{"formula": "Zr₃Nb₂CN₄", "sg": "Cm, no. 8", "case": "neutral zirconium vacancy defect (site 2 of 3), 30-atom host supercell, chemical potentials taken from the elemental phases", "xc": "SevenNet-l3i5 (machine-learned potential)", "formation enthalpy [eV]": 2.49}
{"formula": "parkerite-type Ni₃Bi₂Se₂", "case": "platinum substitutional on nickel (site 1 of 3), 1 of 12 replaced", "xc": "DFT-PBEsol", "electronic density of states near the Fermi level (within about 0.4 eV) [states/eV per atom]": 0.391}
{"formula": "NbWS₃Te", "sg": "Pmm2, no. 25", "case": "antimony substitutional on tungsten (10-fold site), 1 of 4 replaced", "xc": "rVV10", "electronic density of states near the Fermi level (within about 0.4 eV) [states/eV per atom]": 0.440}
{"formula": "DyMoB₄ (010) surface", "sg": "Pbam, no. 55", "case": "5.8 Å slab", "xc": "DFT-PBEsol", "net magnetic moment μ [Bohr magnetons per atom]": 0.82}
{"formula": "Al₇P₄Sb₃", "sg": "R3, no. 146", "case": "bismuth substitutional on antimony, 1 of 12 replaced", "xc": "DFT-r2SCAN", "cell length a [Å]": 10.79, "unit-cell parameter c [Å]": 10.00, "average of the 4 shortest interatomic distances from the doping site [Å]": 2.690, "relative change in volume per atom [%]": 0.350}
{"formula": "hexagonal lithium peroxide", "case": "copper substitutional on lithium (site 2 of 2), 1 of 16 replaced", "xc": "DFT-r2SCAN", "remark": "doubtful", "total magnetization of the cell [Bohr magnetons]": 2}
{"formula": "MnPd₆Bi", "sg": "P4/mmm, no. 123", "case": "platinum substitutional on palladium (next to 2 Bi, 2 Mn and 8 Pd), 1 of 24 replaced", "xc": "DFT-HSE06", "remark": "doubtful: it includes the strain energy of another functional's geometry", "substitution energy [eV]": 0.12}
{"formula": "Sc5NiAg4", "case": "(110) film, about 9 Å thick (on the ordered crystal's own axes), with Au for the outermost Ag", "xc": "BEEF-vdW", "vacuum work function [eV]": 3.65}
{"formula": "Fe₄Pt₃Pd", "sg": "P4/mmm, no. 123", "case": "neutral palladium vacancy defect, 32-atom host supercell, chemical potentials taken from the elemental phases", "xc": "WC", "remark": "doubtful: it includes the strain energy of another functional's geometry", "formation enthalpy [eV]": 2.45}
{"formula": "LaNiAs₂ (100) surface", "sg": "P4/nmm, no. 129", "case": "4.0 Å slab", "xc": "DFT-r2SCAN", "vacuum work function [eV]": 4.28}
{"formula": "Sc5Si2Te2", "case": "(001) film, about 11 Å thick (on the ordered crystal's own axes), with Y for the outermost Sc", "xc": "HISS", "calculated bandgap [eV]": 0.00}
{"formula": "LaFeSi₃ (100) surface", "sg": "I4mm, no. 107", "case": "4.1 Å slab", "xc": "r2SCAN+rVV10", "surface formation energy [J/m^2]": 1.30}